First-principles data

r2SCAN meta-GGA predicts that Co2GaAl (No. 225) has a largest atomic moment of 0.70 μB, a magnetisation of 0.00 T, a size of the spin polarisation at Fermi level of 0.00 % and a lead of parallel spins over the best other order of -34 meV per magnetic atom.